Calculated properties

Formula; Space group; Case; Theory; Remark; ⁶⁹Ga principal hyperfine coupling constant (smallest in magnitude) [MHz]; Middle principal value of A(⁶⁹Ga) by magnitude [MHz]; ⁶⁹Ga principal hyperfine coupling constant (largest in magnitude) [MHz]
zinc-blende GaAs; -; Pt-on-Ga substitution (Pt_Ga), charge 0, spin 3/2, about Td symmetry, nucleus: Ga with 4 As at 2.45 to 2.46 Å, 6.92 Å from the atom with the most spin, mean of 12 alike; HSE06; "the ground state is unsure; the isotropic part lacks core polarization"; 1.09; 1.09; 1.62
wurtzite GaN; P6₃mc; Mn–Li complex (Mn_Ga–Li_Ga), charge +1, spin 1/2, about Cs symmetry, nucleus: Ga with 4 N at 1.93 to 1.95 Å, 5.19 Å from the atom with the most spin; HSE06; "the ground state is unsure; may not be the lowest state of this charge; may be spin-contaminated; the isotropic part lacks core polarization"; 95.8; 98.3; 99.8